{"formula": "AuCuHgSe₄Si", "sg": "I4̄, No. 82", "xc": "PET-OMat-S (machine-learned potential)", "remark": "doubtful: the cell and its end members may not have kept one structure", "energy of mixing from Cu2HgSiSe4 and Au2HgSiSe4 in the I-42m structure [meV/atom]": 1.433}